crystal	symmetry	method	remark	effective mass of electrons [m_e]
tetragonal MgHg2WN4	I-42m	r2SCAN	-	0.37
orthorhombic ordered Mg0.5Hg0.25Zn0.25Te	Pmm2	PBEsol	-	0.10
monoclinic CsKScBiSe4	P2/m	LDA	doubtful	0.69
CsCdAs	P4/nmm	TASK	-	0.23